Simulation summary

- GaSb (F-43m), Sb_Ga at the (110) APB, in the q = 0 charge state: r²SCAN (VASP) (remark: not checked against measurements; the reference site may not be converged) E_seg at the site nearest the fault plane, negative for binding -0.132 eV
- gas-phase reaction NBr → N + Br: PBE0-D3(BJ) (remark: not checked against measurements) DH_298 (bond dissociation enthalpy) 231.0 kJ mol⁻¹, reaction entropy at 298 K and 1 bar 93 J/(mol K)